BaMg2NiZn [P4/mmm]
functional: r²SCAN
ρλ along the worst axis: 25.7 ×10⁻¹⁶ Ω m²
spin polarisation of the current: 19 %

orthorhombic NaCm(CO3)2 [Pmc21]
functional: r²SCAN
average Bader volume per Na atom: 7.8 Å³
average QTAIM atomic volume of Cm: 16.5 Å³
average Bader volume per C atom: 3.3 Å³
average Bader volume per O atom: 13.9 Å³

monoclinic K2Na2NpS4 [C2/m]
functional: r²SCAN+rVV10
electron density-of-states effective mass: 11 m_0
300 K effective density of conduction-band states NC: 9.7e+20 cm^-3
spacing of the two lowest conduction bands in the spin channel of the CBM: 0.00 eV
hole mass: 5.7 m_0
density of states effective mass of holes: 6.4 m_0
effective valence band density of states (300 K): 4e+20 cm^-3

Cd3Al2Si3O12 garnet
functional: r²SCAN
hydrostatic pressure coefficient of the energy gap: 43.2 meV/GPa
calculated V(dE_g/dV): -7.81 eV
calculated volume deformation potential of the minimum direct band gap: -7.84 eV
K: 181 GPa

tetragonal Hf2Ga [I4/mcm]
functional: r²SCAN
ε1 at 633 nm: 2.1
imaginary part of the dielectric constant at a wavelength of 633 nm: 13

Rb3In2Sb3 [Cmcm]
functional: r²SCAN+rVV10
Rb 4p electron count per atom (filled states): 6.0
centroid of the occupied Rb 4p PDOS (E_VBM = 0): -12.33 eV
In 5s electron count per atom (filled states): 1.2
centroid of the occupied In 5s PDOS (E_VBM = 0): -5.85 eV
In 5p electron count per atom (filled states): 1.9
Sb 5s electron count per atom (filled states): 1.6

tetragonal NpCl4 [I41/amd]
functional: r²SCAN+rVV10
me* (∥ ab): 6.2 m_0
me* along c: 40 m_0

monoclinic Au4InSb [P2/c]
functional: r²SCAN
ρλ along the worst axis: 18.3 ×10⁻¹⁶ Ω m²

monoclinic K3PaPu2S6 [C2/m]
functional: r²SCAN+rVV10
K 3p electron count per atom (filled states): 6.0
occupied K 3p band centre relative to EF: -15.21 eV
Pa 6d electron count per atom (filled states): 2.4
Pa 5f electron count per atom (filled states): 1.8
occupied Pa 5f band centre relative to EF: -1.54 eV
Pu 6d electron count per atom (filled states): 1.9

orthorhombic Ti2CuB2 [Cmmm]
functional: r²SCAN
unscreened Drude plasma energy: 3.93 eV
lowest bare plasma energy over all polarisations: 3.22 eV
lowest plasmon energy: 7.82 eV
percentage of solar radiation absorbed by an opaque slab: 48 %
luminous transmittance of a 10 nm thick film: 26 %
spectral width of the indefinite-permittivity range: 0.00 eV

rhombohedral AgCu8Se6 [R-3]
functional: r²SCAN
L* value: 56
a* value: -1
CIELAB yellow-blue coordinate b*: -8
CIE 1976 a,b chroma: 9

tetragonal Mn2Pt9Zn [P4/mmm]
functional: r²SCAN
ħω_p: 4.92 eV
Fermi-surface rms average of vF: 4.21 ×10⁵ m/s
interconnect figure of merit ρλ: 9.54 ×10⁻¹⁶ Ω m²
minimum plasma frequency: 4.39 eV
largest principal value of ωp: 5.16 eV
ρλ product along the best axis: 8.80 ×10⁻¹⁶ Ω m²

monoclinic Ce2NpHfN4 [P2/m]
functional: r²SCAN
density of states at the Fermi energy including spin-orbit interaction: 0.66 per eV per atom

triclinic C18H20N2O14S2 [P-1]
functional: r²SCAN+rVV10
hull distance: 184 meV per atom
E_coh per atom: 4.86 eV atom⁻¹
mass per unit volume: 1.73 g cm⁻³

orthorhombic Cu2NiO3 [Pmmn]
functional: r²SCAN+U
effective electron mass in the a direction: 1.5 m_0
effective electron mass in the b direction: 5.5 m_0
me* along c: 15 m_0

orthorhombic BaNi5P2 [Immm]
functional: r²SCAN
shortest Ni–P bond length: 2.19 Å
shortest Ba–Ni bond length: 3.23 Å

tetragonal TbCuSb2 [P4/nmm]
functional: r²SCAN
Tb 5d electron count per atom (filled states): 2.3
occupied Tb 5d band centre relative to EF: -2.87 eV
Cu 3d electron count per atom (filled states): 9.8
occupied Cu 3d band centre relative to EF: -3.24 eV
Sb 5s electron count per atom (filled states): 1.6
occupied Sb 5s band centre relative to EF: -9.69 eV

C22H28K2O14 [P-1]
functional: r²SCAN+rVV10
O 2p electron count per atom (filled states): 4.9
centroid of the occupied O 2p PDOS (E_VBM = 0): -3.12 eV

tetragonal InSn [P4/mmm]
functional: r²SCAN
density of states at the Fermi energy including spin-orbit interaction: 0.50 per eV per atom

Na2BeGeTe4 [I-4]
functional: r²SCAN+rVV10
mean atoms-in-molecules (AIM) charge on Na: 0.85 e
mean atoms-in-molecules (AIM) charge on Be: 1.55 e
mean atoms-in-molecules (AIM) charge on Ge: 0.45 e
mean atoms-in-molecules (AIM) charge on Te: -0.93 e

Li2RaMg(PO4)2 [P-3]
functional: r²SCAN shifted to the HSE06 gap
refractive index n (λ → ∞): 1.64
clamped-ion dielectric permittivity ε(∞): 2.68
RI at 589 nm: 1.65
Δn (long-wavelength limit): 0.013
Δn at 589 nm: 0.014
constringence: 80

graftonite-type Mn3(PO4)2
functional: r²SCAN+U
shear elastic modulus: 37.8 GPa
modulus of elasticity in tension: 98.4 GPa
lateral contraction ratio ν: 0.30
mass per unit volume: 3.76 g cm⁻³
K: 82.5 GPa
elastic anisotropy index Aᵁ: 0.31
expt.: Mn3(PO4)2 (phase not stated): density = 3.798 g/cm³ (X-ray cell)

monoclinic K2Tl3AgBr6 [C2/m]
functional: r²SCAN+rVV10
m*h (∥ [101]): 0.83 m_0
hole eff. mass (b direction): 7.2 m_0
hole effective mass at 2° from [10−1]: 28 m_0

orthorhombic Li2SrPH [Cmcm]
functional: r²SCAN+SOC
r2SCAN-calculated gap including spin-orbit effects: 1.82 eV